Computed values

formula & space group & case & functional & remark & calculated band gap [eV] \\
\hline
tetragonal LaAl$_{4}$ & I4/mmm & - & WC & - & 0.00 \\
rhombohedral Mn$_{2}$HfSnO$_{6}$ & R3 & - & PBE+U & - & 2.18 \\
orthorhombic Al$_{2}$ZrO$_{5}$ & Cmcm & +3% biaxial strain in the (001) plane, other dimensions held & rev-vdW-DF2 & - & 4.75 \\
W2O3S3 & Cmm2 & - & HSE & doubtful: the step to a band edge, which was taken from another method's bands, may not hold here & 0.00 \\